Simulation summary

DFT (r2SCAN) run on Li3MgCuSn2 [R3m] finished: volumetric mass density = 4.52 g cm⁻³, cohesive energy per atom = 2.67 eV atom⁻¹, DOS at EF = 0.22 per eV per atom